Computed values

When IrF5(a) + AlH3F(a) → IrHF5(a) + AlH2F(a) on an Ir(111) surface is calculated with harmonic transition-state theory on rev-vdW-DF2 (remark: this method missed its lab check on barriers; a bond is so stretched that an adsorbate may be little more than its pieces; the barrier may be far too high, as the path may not begin at the reactant's lowest pose; no saddle, and the path may rise further), the log10(kf/s⁻¹) at 200 °C, per site at unit coverages is -12.3, the log10(kf/s⁻¹) at 300 °C, per site at unit coverages is -7.9, the log10(kf/s⁻¹) at 400 °C, per site at unit coverages is -4.9 and the 300 °C reverse rate constant per site at unit coverages, log10(k/s⁻¹) is -2.1. We ran r2SCAN meta-GGA on an O atom (bonded to 2 In and 2 Ga; 3.37 Å from the defect) at an O vacancy (charge 0; the missing O was bonded to 1 In and 2 Ga; nearest metals Ga at 1.6 Å, In at 1.6 Å, Ga at 2.7 Å, Ga at 3.0 Å and In at 3.2 Å) in non-crystalline In-Ga oxide of metal composition In:Ga = 1:1 (remark: such values missed their lab check; a learned potential made the glass) and found that its ¹⁷O quadrupolar coupling constant C_Q is 2.47 MHz and its EFG asymmetry parameter η is 0.81.